Computed values

compound, symmetry, functional, reflectance (450 nm) [%], reflectance (550 nm) [%], reflectance (633 nm) [%], reflectance (650 nm) [%]
Sr2Pt3CuSi4, P-4m2, DFT-r2SCAN, 45, 60, 65, 66